[PBEsol] tetragonal AgAl2AsSe2 (space group No. 119): conduction-band effective mass = 0.13 m₀
[AM05] Ca4PbBi2O2 (space group Pmm2): conduction-band effective mass = 0.22 m₀